First-principles data

With DFT-r2SCAN, we obtain for the point defect P(O) in FHMgO (Pnma, orthorhombic) (1-in-8 replacement) a net μ_spin per cell of 1 μB.
With DFT (LDA), we obtain for a 2D sheet of AuPS2 (Pm, monoclinic) (N = 3 layers) a calculated E_g of 0.29 eV.
With DFT-HSE06, we obtain for ordered Cd0.25Zn0.75Se0.75Te0.25 (P3m1, trigonal) a volume of 26.0 Å³/atom.
Calculations on the point defect Au(Si) in B20 nickel monosilicide (1-in-16 replacement) with r²SCAN+SOC yield a near-Fermi-level density of states (DOS, window half-width ≈ 0.4 eV) of 0.301 states/eV per atom.
Calculations on the neutral point defect V(Ca) (site 2 of 2) in AsCaPt (P-6m2, hexagonal) (36-atom supercell, referenced to the pure elements) with DFT-HSE06 (remark: doubtful: it includes the strain energy of another functional's geometry) yield a formation energy of 4.32 eV.
With DFT-r2SCAN, we obtain for HgZnSeTe (P3m1) a calculated highest occupied to lowest unoccupied eigenvalue gap of 0.000 eV.
Calculations on an orthorhombic calcium metaplumbate(001) slab (film thickness 5.7 Å) with HISS yield an electron affinity χ of 3.85 eV.
Calculations on a GaIrO6Sr(11-20) slab (P312, trigonal) (film thickness 5.1 Å) with DFT-HSE06 yield a calculated E_g of 2.02 eV.
With r²SCAN+D4, we obtain for As substituting for S (site 1 of 3) in monoclinic Ga2S3 (Cc) (1 in 24) a substitution energy of 2.12 eV.
Calculations on the point defect N(C) (site 2 of 2) in C7GeSi8 (F-43m, cubic) (1-in-28 replacement) with MACE-MPA-0 (machine-learned potential) yield a substitution energy of -0.13 eV.
With TASK, we obtain for the point defect Sb(Se) (site 4 of 6) in a sheet of ordered Hf0.8Zr0.2S0.8Se1.2 (with 16.7% antimony) (remark: doubtful) an electron work function of 5.73 eV.
With DFT-r2SCAN, we obtain for a Cr2TaW(110) slab (Fm-3m, cubic) (film thickness 4.3 Å) an electron work function of 4.52 eV.